1. Si2TeS3 (space group C2): PBEsol E_f -0.47 eV per atom
2. SrCaSnO4 (space group Pmc21): HSE06 E_f -2.46 eV per atom
3. tetragonal LiZn2AlSe4 (space group #121): SCAN (remark: doubtful: it includes the strain energy of another functional's geometry) E_f -1.01 eV per atom
4. Ni2CuGa (space group I4/mmm): RPA@r2SCAN E_f -0.28 eV per atom
5. monoclinic Ba2N2Cl (space group #15): r2SCAN+SOC (remark: doubtful: it includes the strain energy of another functional's geometry) E_f -1.44 eV per atom
6. rhombohedral ZrTi2TaN4 (space group #160): SOGGA (remark: doubtful: it includes the strain energy of another functional's geometry) E_f -1.73 eV per atom
7. tetragonal ScCuO2 (space group #113): r2SCAN E_f -2.36 eV per atom
8. monoclinic Cu3In2GaO6 (space group #12): LDA (remark: doubtful: it includes the strain energy of another functional's geometry) E_f -1.36 eV per atom
9. monoclinic Tl2PdHgF6 (space group #12): r2SCAN+SOC E_f -1.66 eV per atom
10. tetragonal AsNbO4 (space group #88): r2SCAN+rVV10 E_f -1.96 eV per atom
11. CaTeF6 (space group C2/m): HSE06 E_f -2.80 eV per atom
12. cubic TaIrCuAl (space group #216): r2SCAN E_f -0.56 eV per atom